DFT results

Q: What does r2SCAN give for Cu3AsSeS3 (Cm)?
A: The free-carrier plasma frequency is 0.81 eV, the root-mean-square Fermi velocity is 2.36 ×10⁵ m/s, the bulk resistivity × electron mean free path is 189 ×10⁻¹⁶ Ω m², the lowest plasma frequency ω_p is 0.77 eV, the ħω_p (max) is 0.84 eV and the ρλ product along the best axis is 177 ×10⁻¹⁶ Ω m².

Task: estimate the r2SCAN result for YPd7As2 (I4/mmm).
Answer: ρλ figure of merit along the worst transport axis 26.0 ×10⁻¹⁶ Ω m²

Q: What does r2SCAN give for Ca2Pd2Si (Fdd2)?
A: The ΔH_f is -0.8 eV atom⁻¹.

Q: What does r2SCAN give for Mg4Ag15Al (P4/mmm)?
A: The smallest silver–silver separation d_min is 2.85 Å, the minimum Ag–Al interatomic distance is 2.85 Å and the minimum Mg–Ag interatomic distance is 2.90 Å.